First-principles data

* non-crystalline In-Ga oxide of metal composition In:Ga = 1:2, Ga atom (bonded to 4 O; 3.15 Å from the defect) at interstitial H (charge -1; as H on metal; nearest metals Ga at 1.5 Å, In at 3.0 Å, In at 3.0 Å, Ga at 3.1 Å and Ga at 3.2 Å): HSE06 on r2SCAN geometries (remark: such values missed their lab check; a learned potential made the glass; usually not the lowest form at this charge) ⁷¹Ga C_Q -11.2 MHz
* amorphous InGaZnO₄ with a low mass density of 5.24 g cm⁻³, Ga atom (bonded to 4 O at 1.82 to 1.92 Å), pristine, quenched model 7: r²SCAN (remark: such values missed their lab check; a learned potential made the glass) ⁷¹Ga C_Q 14.7 MHz, η (EFG) 0.72
* a-InGaZnO (In:Ga:Zn = 2:1:1), Ga atom (with a share of the trapped electrons; neighbours O at 1.89, 2.01 and 2.06 Å; nearest metal Ga at 2.63 Å; 1.43 Å from the defect) at an O vacancy (charge 0; the missing O was bonded to 2 Ga and 1 Zn; nearest metals Ga at 1.4 Å, Ga at 1.5 Å, Zn at 2.1 Å, Ga at 2.8 Å and Ga at 3.7 Å): LAK on r2SCAN geometries (remark: such values missed their lab check; a learned potential made the glass) ⁷¹Ga C_Q -33.2 MHz, η (EFG) 0.60
* non-crystalline Ga₂O₃, Ga atom (bonded to 5 O; 3.92 Å from the defect) at an O vacancy holding one H (charge +1; as H on metal; the missing O was bonded to 3 Ga; nearest metals Ga at 1.9 Å, Ga at 2.2 Å, Ga at 2.3 Å, Ga at 3.3 Å and Ga at 3.7 Å): LAK on r2SCAN geometries (remark: such values missed their lab check; a learned potential made the glass) ⁷¹Ga C_Q -28.0 MHz
* amorphous Ga-Zn oxide (Ga:Zn = 1:5), Ga atom (bonded to 4 O; 2.89 Å from the defect) at interstitial H (charge -1; as a hydroxyl; nearest metals Zn at 2.4 Å, Zn at 2.4 Å, Zn at 2.4 Å, Ga at 2.9 Å and Zn at 2.9 Å): HSE06 on r2SCAN geometries (remark: such values missed their lab check; a learned potential made the glass; metals trap two of the electrons, and in HSE06 such forms are almost never as stable as charge +1) ⁷¹Ga C_Q 15.0 MHz
* amorphous Ga-Zn oxide (Ga:Zn = 1:2), Ga atom (bonded to 4 O; 2.88 Å from the defect) at interstitial H (charge -1; as H on metal; nearest metals Ga at 1.6 Å, Zn at 1.8 Å, Zn at 2.8 Å, Ga at 2.9 Å and Ga at 2.9 Å): LAK on r2SCAN geometries (remark: such values missed their lab check; a learned potential made the glass; usually not the lowest form at this charge; the sign means little, as η is near 1) ⁷¹Ga C_Q -10.8 MHz
* non-crystalline Ga-Zn oxide of metal composition Ga:Zn = 1:1, Ga atom (bonded to 4 O; 3.11 Å from the defect) at interstitial H (charge -1; as H on metal; nearest metals Zn at 1.6 Å, Ga at 2.6 Å, Zn at 2.6 Å, Zn at 3.0 Å and Ga at 3.1 Å): r²SCAN (remark: such values missed their lab check; a learned potential made the glass; usually not the lowest form at this charge; the sign means little, as η is near 1) ⁷¹Ga C_Q 19.6 MHz, η (EFG) 0.90
* a-InGaZnO (In:Ga:Zn = 1:3:2), Ga atom (bonded to 4 O; 2.45 Å from the defect) at interstitial H (charge -1; as H on metal; nearest metals Ga at 1.6 Å, Ga at 2.5 Å, Zn at 2.8 Å, Zn at 2.9 Å and Zn at 3.4 Å): LAK on r2SCAN geometries (remark: such values missed their lab check; a learned potential made the glass; usually not the lowest form at this charge; includes a lasting rearrangement of the glass) ⁷¹Ga C_Q 13.7 MHz
* a-InGaZnO (In:Ga:Zn = 1:4:1), Ga atom (bonded to 4 O; 3.37 Å from the defect) at an O vacancy holding one H (charge -1; as H on metal; the missing O was bonded to 3 Ga; nearest metals Ga at 1.5 Å, Ga at 1.6 Å, Ga at 2.1 Å, Ga at 2.7 Å and Ga at 3.4 Å): LAK on r2SCAN geometries (remark: such values missed their lab check; a learned potential made the glass; metals trap two of the electrons, and in HSE06 such forms are almost never as stable as charge +1) ⁷¹Ga C_Q -17.7 MHz
* a-InGaZnO (In:Ga:Zn = 5:1:3), Ga atom (bonded to 4 O; 3.09 Å from the defect) at interstitial H (charge -1; as a hydroxyl; nearest metals Zn at 2.3 Å, Zn at 2.6 Å, Zn at 2.6 Å, In at 2.7 Å and Ga at 3.0 Å): LAK on r2SCAN geometries (remark: such values missed their lab check; a learned potential made the glass; it may ionize in a larger cell; metals trap two of the electrons, and in HSE06 such forms are almost never as stable as charge +1) ⁷¹Ga C_Q 15.0 MHz
* amorphous Ga-Zn oxide (Ga:Zn = 2:1), Ga atom (bonded to 4 O; 3.41 Å from the defect) at an O vacancy (charge 0; the missing O was bonded to 1 Ga and 2 Zn; nearest metals Zn at 1.3 Å, Ga at 1.8 Å, Zn at 2.8 Å, Ga at 3.0 Å and Zn at 3.1 Å): HSE06 on r2SCAN geometries (remark: such values missed their lab check; a learned potential made the glass; includes a lasting rearrangement of the glass) ⁷¹Ga C_Q -14.8 MHz
* amorphous In-Ga-Zn oxide (In:Ga:Zn = 2:1:3), Ga atom (bonded to 4 O at 1.83 to 1.87 Å), defect-free, quenched sample 2: r2SCAN with semicore states (remark: such values missed their lab check; a learned potential made the glass) ⁷¹Ga C_Q -9.4 MHz